Compound, Symmetry, System, Functional, Remark, Result
rutile SnO2, P4_2/mnm, "zinc replacing tin, q = -1, S = 1/2, approximate Cs symmetry", PBEsol on HSE06 geometries, -, combined contribution of all oxygen atoms to the net spin magnetisation 1.03 electrons; combined contribution of all tin atoms to the net spin magnetisation -0.03 electrons; combined contribution of all zinc atoms to the net spin magnetisation 0.00 electrons
amorphous InGaZnO4, -, "reaction Ga-O + CH3OH → Ga-OCH3 + H-O of one molecule with one Ga-O bond, at one 1.85 Å bond picked as typical, with the attacked Ga bonded to 4 O, and the leaving O to 1 Ga, 1 Zn and 1 In at angles of 112° and 119° to the bond, before the molecule comes", r2SCAN+rVV10, a learned potential made the glass, q_Bader(attacked Ga) 1.86 e; Bader effective charge of the departing O atom -1.30 e
α-Al2O3, R-3c, "osmium replacing aluminum, charge 0, spin 1/2, about C3 symmetry, nucleus: Al with 6 O at 1.85 to 1.97 Å, 2.81 Å from the atom with the most spin, mean of 3 alike", r2SCAN on HSE06 geometries, -, aluminum-27 nuclear quadrupole coupling eQV_zz/h -1.71 MHz; spin density integrated over the atom's Voronoi cell 0.001 electrons
beta-Si3N4, -, "iridium in an interstitial position, charge 0, spin 1/2, about C1 symmetry, nucleus: Ir with 3 N at 2.23 to 2.43 Å and 1 Si at 2.34 Å, part of the defect and with the most spin", DFT-HSE06, "transition-metal guests' couplings missed their lab check; the orbital term is left out, and may be large; the isotropic part lacks core polarization; in a test radical the isotropic part was over 25% off the all-electron value", anisotropic ¹⁹³Ir hyperfine constant b (A∥ = a + 2b) -14.4 MHz
wurtzite GaN with Lu on 33.3% of the cation sites, -, "(0001) film at -3% biaxial strain, one quasi-random Ga32Lu16N48 cell, uniform polarization reversal through the layered hexagonal structure", HSE06 on r2SCAN+rVV10 geometries, not checked against measurements, switching barrier E_b 474.4 meV per formula unit
polar orthorhombic HfO2, Pca2_1, "strontium-titanium pair (Sr_Hf–Ti_Hf), lowest-energy structure taken separately for each charge", DD-r2SCAN, not checked against measurements, "algebraically smallest eigenvalue of P_ij, the elastic dipole tensor, in the -2 charge state with E_F at the valence-band edge (positive if the crystal expands) 11.3 eV; intermediate principal value of the force dipole tensor (elastic dipole, positive for dilation of the crystal) in the -2 charge state, E_F at the valence band top 14.4 eV; largest eigenvalue of the defect force-dipole tensor at charge -2, with the Fermi level at the valence band edge (positive when the defect expands the lattice) 24.2 eV"
TiAl3, I4/mmm, "interstitial S, most stable site, S next to 2 Ti and 4 Al", DFT-r2SCAN, "rough, from a coarse k-mesh", V_rel 21.8 Å³
GaN, -, "lithium-lithium pair (Li_Ga–Li_i), charge +1, spin 1, about Cs symmetry, nucleus: N with 4 Ga at 1.93 to 1.95 Å, 2.98 Å from the atom with the most spin, mean of 2 alike", DD-PBE0 on HSE06 geometries, -, a_iso(¹⁴N) 1.67 MHz; dipolar hyperfine coupling T of ¹⁴N (A∥ = A_iso + 2T) 1.70 MHz; C_Q(¹⁴N) 0.41 MHz; spin density integrated over the atom's Voronoi cell 0.061 electrons
"TiN(111), with a full layer of NH in the places of the next N", -, "reaction N-TiF3* + NH3 → N-TiF2(NH2)* + HF (co-reactant's ligand exchange; following N-H* + TiF4 → N-TiF3* + HF; the grafted Ti is bonded to one N of the surface), periodic surface cell, 0.93 nm²", transition-state theory on rev-vdW-DF2//r2SCAN+rVV10, r2SCAN+rVV10 missed its lab check on barriers; the products lie above the transition state, "log10[k(300 °C)/s⁻¹], starting from the adsorbed state 3.5; log10[k(400 °C)/s⁻¹], starting from the adsorbed state 4.9"
a-SiO2 with 4.1 surface OH sites per nm², -, "band of the umbrella of CH3 bonded to C (mixed with the wag of CH2 bonded to C and N; 2 modes per cell) at the reacting site before the step (O)2Hf(NEtMe)2* + H2O → (O)2Hf(NEtMe)(OH)* + HNEtMe (earlier: Hf(NEtMe)4 binds at O-H and loses NEtMe as HNEtMe, then the grafted group loses NEtMe as HNEtMe to another O-H), supercell cross-section 1.5 nm²", r2SCAN+rVV10, "one small patch, and a learned potential made the glass", relative contribution of the named vibration to the band 67 %
MoP, P-6m2, "free-standing 2.05 nm diameter [0001] nanowire, 73 atoms per repeat, as Mo37P36", PBEsol on rescaled r2SCAN geometries, "functionals differ widely on its moments; its moments gain little, and may vanish with more k-points", Fermi-level DOS per atom 0.559 states/(eV atom)
a-In–Ga–Zn–O with cation ratio In:Ga:Zn = 1:4:1, -, "O atom (bonded to 2 Ga and 1 Zn; 3.98 Å from the defect) at an O vacancy (charge 0; the missing O was bonded to 1 In and 2 Ga; nearest metals Ga at 1.3 Å, In at 1.9 Å, Ga at 2.0 Å, Zn at 3.3 Å and Ga at 3.4 Å)", DFT-r2SCAN, such values missed their lab check; a learned potential made the glass, electric quadrupole coupling constant C_Q of the O-17 nucleus 5.60 MHz; EFG tensor asymmetry 0.73
"one S atom on free-standing monolayer h-BN with a 21.8° tilt boundary of pentagons and heptagons, with B-B bonds", -, "the relaxed defect's two sides differ, and one is called the upper", r2SCAN+rVV10, r2SCAN+rVV10 missed the one such barrier measured; bonds of the sheet break open, "relative energy ΔE at the permeation TS (vs. free atom) 1.26 eV; energy relative to an adatom on the pristine sheet, at the transition state for passing through 2.01 eV"
the reaction Ir(acac)3* → Ir(acac)2* + acac* on Ir(111) precovered with 23.0 B per nm², -, "1.61 nm² cell, acac: acetylacetonate", r2SCAN+rVV10//rev-vdW-DF2, "the same calculation in rev-vdW-DF2 missed its lab check on clean surfaces' barriers; the layer has a lower arrangement that the search missed; the search may have missed a lower arrangement of the layer; the path may rise further; only an estimate, as no saddle converged", E_a from the adsorbed reactant 1.72 eV; saddle-point energy with respect to the gaseous reactant -0.51 eV
one Zn atom on free-standing monolayer GaSe with one Se vacancy in the upper face, -, -, RPBE on r2SCAN+rVV10 geometries, the same calculation in r2SCAN+rVV10 missed its lab check; may not be converged; a lower state that displaces an atom of the sheet isn't counted, "E_b at the lowest-energy site, relative to the free atom (positive = bound) -0.42 eV; relative energy of the deepest site (zero: adatom on pristine sheet) 0.31 eV"
zinc blende ZnS, -, "chlorine-vacancy pair (Cl_S–V_Zn), charge -1, atom: Zn with 3 S at 2.30 to 2.32 Å and 1 Cl at 2.44 Å, 2.4 Å from the defect", r2SCAN ΔSCF, "such values missed their lab check, which had only other elements", "E_B(Zn 2p) − E_B(Zn 2p, perfect crystal) 0.03 eV; initial-state contribution to the Zn 2p core-level shift relative to the perfect crystal -0.11 eV; ΔE_B(Zn 2p) due to final-state effects (vs. the pristine host) 0.14 eV"